Compound & Space group & Case & Functional & Remark & Result \\
\hline
O3-lithium nickel oxide & - & under biaxial strain of -0.8% in the (0001) plane & PET-OMat-S (machine-learned potential) & - & atomic volume 8.6 Å^3/atom \\
Cd4Te3Se & P-43m & - & Stillinger-Weber (force field) & - & atomic volume 32.3 Å^3/atom \\
gamma-molybdenum monocarbide & - & - & RPBE & without LO-TO splitting & highest Γ-point phonon frequency 590 cm-1 \\
ordered Si0.5Ge0.5 & #25 & - & DFT (PBE) & - & computed minimum direct band gap 0.718 eV \\
In3Ga4As3Sb4 & R3m & - & MACE-MPA-0+D3(BJ) (machine-learned potential) & without LO-TO splitting & highest Γ-point phonon frequency 242 cm-1 \\
HfWTi2O8 & #35 & - & DFT (PBE) & - & enthalpy of formation -2.79 eV per atom \\
ordered Cd0.5Mg0.5Te & #156 & - & DFT-LDA & - & lowest zone-center optical phonon frequency (negative if imaginary) 30.56 cm-1 \\
CuPt-ordered GaAs0.5Sb0.5 & #160 & - & DFT-LDA & - & enthalpy of formation -0.20 eV per atom \\
Sn6S & P-31c & +1% biaxial strain in the (0001) plane, other dimensions held & rev-vdW-DF2 & - & mean density of states in a window of roughly ±0.4 eV centred on E_F 0.527 states/eV per atom; mean in-plane stress σ_∥ (positive = tensile) 1.059 GPa \\
BaCd2PAs & #99 & - & r2SCAN meta-GGA & - & atomic volume 30.1 Å^3/atom \\
ordered In0.5Al0.5Bi & #166 & - & DFT (PBEsol) & - & mean density of states in a window of roughly ±0.2 eV centred on E_F 0.581 states/eV per atom; avg. Fermi velocity v_F 8.695 10⁵ m/s \\
ordered Mg0.75Zn0.25O & #123 & - & HSE06@PBE & - & computed minimum direct band gap 5.271 eV \\
AgTiAl2 & #187 & - & EAM (force field) & doubtful: it relaxed to a cell whose proportions differ from the given one's by over 8% & elastic stiffness coefficient c44 15.76 GPa; Poisson's ratio (Voigt–Reuss–Hill average) 0.368; polycrystalline longitudinal sound velocity 4.910 km s⁻¹; v_t (polycrystal) 2.241 km s⁻¹; Debye temperature derived from elastic moduli 290.5 K \\
ordered Sn0.5Si0.5F4 & - & two-dimensional crystal & DFT (PBE) & doubtful & computed E_g 4.34 eV \\
Ta2NbWO8 & Imm2 & +0.8% biaxial strain in the (001) plane & PET-MAD-S 1.6 (machine-learned potential) & - & atomic volume 11.7 Å^3/atom \\
ordered Sn0.75Si0.25O2 & #148 & under biaxial strain of -3% in the (10-10) plane & HSE06@PBE & - & computed minimum direct band gap 3.030 eV \\
CrNiTe2 & #164 & uniaxial strain ε = -3% along [11-20] & DFT (PBE) & - & net magnetization 0.65 μ_B/atom \\
Ba2TiSnO6 & #123 & at 9 GPa & DFT (PBE) & doubtful & harmonic mean of the directional hole effective masses 1.371 m₀ \\
Ag2TaNbO6 & #148 & - & DFT (PBE) & - & harmonic mean of the directional hole effective masses 1.919 m₀ \\
ZnH2O2 & - & sheet & HSE06 hybrid DFT & - & computed minimum direct band gap 3.865 eV \\
PdAuPb4 & #97 & under biaxial strain of -1.2% in the (001) plane & DFT (PBE) & doubtful & energy difference ΔE with respect to the unstrained lattice 1.670 meV atom⁻¹ \\
ordered Mg0.5Zn0.5O & #26 & uniaxial strain ε = +3% along [100] & r2SCAN meta-GGA & - & static dielectric constant κ 7.2 \\
ordered Sn0.5Si0.5O2 & #65 & under biaxial strain of +1.5% in the (001) plane, other dimensions fixed & PET-OMat-S (machine-learned potential) & - & energy difference ΔE with respect to the unstrained lattice 6.379 meV atom⁻¹; mean in-plane stress σ_∥ (positive = tensile) 6.378 GPa \\
Na2CaSe2 & #72 & - & DFT-LDA & doubtful & harmonic mean of the directional hole effective masses 0.759 m₀ \\